ZnInF3 in Pm-3m by r²SCAN -> mass density 5.65 g/cm³, energy above the lowest-energy combination of other phases 68 meV per atom, cohesive energy per atom 3.54 eV/atom
NpPd3 in Pm-3m by r²SCAN -> mass density 13.07 g/cm³, energy above the lowest-energy combination of other phases -108 meV per atom, cohesive energy per atom 4.88 eV/atom, density of states at the Fermi energy 0.79 per eV per atom
BaOs2SiP in I4mm by PBE -> mass density 9.43 g/cm³, energy above the lowest-energy combination of other phases 47 meV per atom, cohesive energy per atom 5.88 eV/atom, density of states at the Fermi energy 0.45 per eV per atom
TiRhAs in Pnma by r²SCAN+rVV10 -> mass density 8.43 g/cm³, cohesive energy per atom 5.58 eV/atom, density of states at the Fermi energy 0.14 per eV per atom
beta-Rb2C2O4 by r²SCAN -> mass density 3.34 g/cm³, energy above the lowest-energy combination of other phases 5 meV per atom, cohesive energy per atom 5.16 eV/atom
Na2BaCaAs2 in P4/nmm by r²SCAN+rVV10 -> mass density 3.80 g/cm³, energy above the lowest-energy combination of other phases 47 meV per atom, cohesive energy per atom 3.15 eV/atom
Li2PbCl6 in P312 by r²SCAN+rVV10 -> mass density 3.58 g/cm³, energy above the lowest-energy combination of other phases 44 meV per atom, cohesive energy per atom 3.01 eV/atom
TlScTe2 in R-3m by r²SCAN+rVV10 -> mass density 6.73 g/cm³, energy above the lowest-energy combination of other phases -57 meV per atom, cohesive energy per atom 3.97 eV/atom
AcPd2Pb in Pmma by r²SCAN+rVV10 -> mass density 11.18 g/cm³, energy above the lowest-energy combination of other phases -59 meV per atom, cohesive energy per atom 4.72 eV/atom, density of states at the Fermi energy 0.40 per eV per atom
Li2BeO2 in I-42d by r²SCAN -> mass density 2.50 g/cm³, energy above the lowest-energy combination of other phases 85 meV per atom, cohesive energy per atom 4.83 eV/atom
SrMgGe in Pnma by r²SCAN -> mass density 3.96 g/cm³, energy above the lowest-energy combination of other phases 11 meV per atom, cohesive energy per atom 3.09 eV/atom
CdZnSiO4 in I2_12_12_1 by PBEsol -> mass density 5.15 g/cm³
Cu2Al3Ge in R3m by r²SCAN -> mass density 4.95 g/cm³, cohesive energy per atom 3.87 eV/atom, density of states at the Fermi energy 0.26 per eV per atom
BaScCu4 in P6/mmm by r²SCAN -> mass density 6.04 g/cm³, energy above the lowest-energy combination of other phases 40 meV per atom, cohesive energy per atom 3.71 eV/atom, density of states at the Fermi energy 0.61 per eV per atom
Tm3Cu4Si4 in Immm by r²SCAN -> mass density 7.90 g/cm³, energy above the lowest-energy combination of other phases 14 meV per atom, density of states at the Fermi energy 0.40 per eV per atom
Nb2CCl2 in R-3m by optB86b-vdW -> mass density 5.34 g/cm³, density of states at the Fermi energy 0.284 per eV per atom